Calculated properties

ZnCN2 [R-3m] by M05-2X -> computed smallest direct gap 7.524 eV
RbCdP [P63/mmc], on the lattice of KCdP by r²SCAN -> computed smallest direct gap 0.865 eV